orthorhombic Ti4Nb3Pd (space group Pmmm, No. 47), neutral palladium-on-niobium antisite defect (PdNb) (site 1 of 2), supercell of 32 atoms
functional: r2SCAN
average outward breathing displacement of the defect's nearest neighbours: -0.046 Å
largest host-atom relaxation distance: 0.074 Å

trigonal Si2GeSn (space group P-3m1, No. 164), neutral silicon-on-tin antisite defect (SiSn), supercell of 32 atoms
functional: r2SCAN
average outward breathing displacement of the defect's nearest neighbours: -0.148 Å
largest host-atom relaxation distance: 0.184 Å

tetragonal Au4Ag3Al (space group P4/mmm, No. 123), neutral silver-on-gold antisite defect (AgAu) (13-fold site), relative to the pure elements, supercell of 32 atoms
functional: PBEsol
E_form: 0.3 eV

trigonal Nb5WC2N4 (space group P3m1, No. 156), neutral niobium vacancy defect (VNb) (site 4 of 5), supercell of 48 atoms
functional: r²SCAN+D3(BJ)-ATM
density of states within about 0.4 eV of the Fermi energy: 0.260 states/eV per atom

triclinic Al2SnIBr5 (space group P1, No. 1)
functional: PET-OMAD-S+D3(BJ) (machine-learned potential)
bulk modulus K: 13 GPa

(010)-oriented orthorhombic CaIr2B2 surface (space group Fddd, No. 70), 4.6 Å slab
functional: rMS-RPBEl
remark: doubtful: it includes the strain energy of another functional's geometry
surface energy per unit area: 1.8 J/m2

orthorhombic HfTi2O (space group Cmmm, No. 65)
functional: HSE06
density of states within about 0.2 eV of the Fermi energy: 0.373 states/eV per atom
mean magnitude of the group velocity on the Fermi surface: 4.394 10⁵ m/s

zinc-blende HgSe, rhenium replacing mercury (ReHg), 1 in every 16 substituted
functional: HSE06
remark: doubtful: the moment doesn't fit the electron count, so bands are partly filled on this k-mesh
calculated gap between the highest occupied and lowest unoccupied levels: 0.000 eV
net spin magnetic moment per cell: 0.750 μB
maximum local spin moment: 0.225 μB

tetragonal ScCrO4 (space group I41/amd, No. 141)
functional: PBEsol+SOC
density of states within about 0.4 eV of the Fermi energy: 0.407 states/eV per atom
maximum local spin moment: 0.878 μB
magnitude of the largest atomic orbital magnetic moment: 0.014 μB

(100)-oriented tetragonal Y2Ge3N4O3 surface (space group P-421m, No. 113), 3.9 Å slab
functional: HSE06
surface energy per unit area: 1.9 J/m2

HfZrSn (space group P-62m)
functional: r2SCAN
mean atomic volume: 23 Å³/atom

tetragonal CsCuBr3 (space group I4/mmm, No. 139), neutral bromine vacancy defect (VBr) (site 1 of 2), supercell of 30 atoms
functional: r2SCAN
maximum local spin moment: 0.290 μB

(100)-oriented tetragonal Fe2NiGa surface (space group I4/mmm, No. 139), 5.2 Å slab
functional: HSE06
vacuum work function: 4.3 eV

tetragonal Y2Sb (space group I4/mmm, No. 139), germanium replacing antimony (GeSb), 1 in every 10 substituted
functional: PET-MAD-S 1.6 (machine-learned potential)
substitutional energy: 0.6 eV

tetragonal Ti5TaSb2 (space group P-4m2, No. 115), neutral titanium-on-antimony antisite defect (TiSb), supercell of 32 atoms
functional: HSE06
density of states within about 0.4 eV of the Fermi energy: 0.985 states/eV per atom

(11-20)-oriented trigonal CrMoCN surface (space group P3m1, No. 156), 5.6 Å slab
functional: PBEsol
vacuum work function: 4.2 eV